Calculated properties

Task: estimate the MVS result for PdAg5Sn2 (#156).
Answer: mean density of states in a window of roughly ±0.2 eV centred on EF 0.300 states/eV per atom